DFT results

Compound; Space group; System; Theory; Remark; Substitutional energy [eV]
ScNi2P2; P-3m1, No. 164; substitutional Ta on the Sc site (Ta_Sc), substitution level 1/6; GGA-PBEsol; -; 1.31
Mo2Ga2C; P63/mmc, No. 194; substitutional Ir on the Mo site (Ir_Mo), substitution level 1/16; r2SCAN+SOC; doubtful: it includes the strain energy of another functional's geometry; 1.06
PdSe2; Pbca, No. 61; substitutional Be on the Pd site (Be_Pd), substitution level 1/8; r2SCAN-L; doubtful: it includes the strain energy of another functional's geometry; 0.36
ordered Ge0.6Si0.4; C2/c, No. 15; substitutional In on the Ge site (In_Ge) (site 1 of 3), substitution level 1/18; LAK; doubtful: it includes the strain energy of another functional's geometry; 1.09
Ba2WO3F4; Cc; Cl substituting for F (site 3 of 4), 1 in 16; GGA-PBEsol; doubtful: the cell isn't fully relaxed; 2.21
Si7C3; Cm; Al substituting for Si (site 4 of 7), 1 in 21; GGA-PBEsol; -; -0.19
Sr2CuO2Br; R-3m, No. 166; substitutional Te on the Br site (Te_Br), substitution level 1/4; PET-OMat-S (machine-learned potential); -; 2.47
Ba6PtSb2; P31m, No. 157; substitutional P on the Sb site (P_Sb), substitution level 1/6; HSE06 hybrid DFT; doubtful: it includes the strain energy of another functional's geometry; 0.48
CaY2ZrO6; R3, No. 146; substitutional Cd on the Y site (Cd_Y) (site 2 of 2), substitution level 1/8; SevenNet-0 (machine-learned potential); -; 6.64
Y4RuIr; C2/c, No. 15; substitutional Au on the Ir site (Au_Ir), substitution level 1/4; GGA-PBEsol; -; 0.20
Hf2Zr3Se7Te3; P1, No. 1; substitutional Sb on the Se site (Sb_Se) (site 4 of 7), substitution level 1/14; r2SCAN+D3(BJ); -; 2.50
M-type GdTaO4; -; substitutional Rh on the Ta site (Rh_Ta), substitution level 1/4; r2SCAN meta-GGA; doubtful: it includes the strain energy of another functional's geometry; 9.73
In2GaBP4; Pm, No. 6; substitutional Ge on the P site (Ge_P) (site 4 of 4), substitution level 1/16; GGA-PBEsol; -; 0.29
Co2NiCuAl4; Amm2, No. 38; substitutional In on the Al site (In_Al) (site 1 of 2), substitution level 1/16; GAM; -; 1.44
BaH4O2I2; C2/c, No. 15; substitutional S on the I site (S_I), substitution level 1/8; r2SCAN+rVV10; doubtful: it includes the strain energy of another functional's geometry; 2.53
BaCaMgAu2; I-4m2; Cd substituting for Mg, 1 in 5; r2SCAN+SOC; doubtful: it includes the strain energy of another functional's geometry; -0.14
WMo2S5Te; P3m1; Se substituting for Te, 1 in 7; vdW-DF2; doubtful: it includes the strain energy of another functional's geometry; -1.15
Ta2V3Ni; R-3m, No. 166; substitutional Nb on the Ta site (Nb_Ta), substitution level 1/8; HSE06 hybrid DFT; doubtful: it includes the strain energy of another functional's geometry; 0.19
InGa5PAs5; P2; Fe substituting for Ga (site 2 of 3), 1 in 10; r2SCAN meta-GGA; -; 1.59
W5Mo7; P2/m, No. 10; substitutional vanadium on the Mo site (site 4 of 4), substitution level 1/14; optB88-vdW; doubtful: it includes the strain energy of another functional's geometry; -0.47
L12 Ni3Ge; Pm-3m; Ag substituting for Ge, 1 in 8; GGA-PBEsol; -; 2.66
Chevrel-phase Mo3S4; -; substitutional I on the S site (I_S) (4-fold site), substitution level 1/16; HSE06 hybrid DFT; doubtful: it includes the strain energy of another functional's geometry; 0.87
H4CdCN2OCl2; P-1, No. 2; substitutional Te on the Cl site (Te_Cl) (2-fold site), substitution level 1/8; r2SCAN+rVV10; -; 3.22
tetragonal SrHfO3; I4/mcm, No. 140; substitutional Ir on the Sr site (Ir_Sr), substitution level 1/6; SOGGA; -; 10.98
Sc5Si3; P63/mcm, No. 193; substitutional Lu on the Sc site (Lu_Sc) (15-fold site), substitution level 1/30; GGA-PBEsol; -; 0.11
Co2Al5; P63/mmc, No. 194; substitutional Ti on the Al site (Ti_Al) (next to 6 Al and 6 Co), substitution level 1/20; TM; doubtful: it includes the strain energy of another functional's geometry; 0.31
Cd3Zn2SeTe4; F222, No. 22; substitutional P on the Te site (P_Te) (next to 2 Cd and 2 Zn), substitution level 1/12; r2SCAN meta-GGA; -; 1.51
chalcopyrite ZnSiAs2; I-42d; Bi substituting for As, 1 in 16; r2SCAN meta-GGA; -; 1.43
hexagonal WSi2; -; substitutional Al on the Si site (Al_Si), substitution level 1/18; HSE06 hybrid DFT; -; -0.33
PtNi3GeSi3; R3, No. 146; substitutional Sb on the Ge site (Sb_Ge), substitution level 1/4; r2SCAN+SOC; doubtful: it includes the strain energy of another functional's geometry; -0.39
Na3N; Pm-3m, No. 221; substitutional P on the N site (P_N), substitution level 1/8; revTPSS; doubtful: it includes the strain energy of another functional's geometry; -1.76
Pt3Al; Pm-3m; Au substituting for Pt, 1 in 24; r2SCAN+SOC; -; 0.58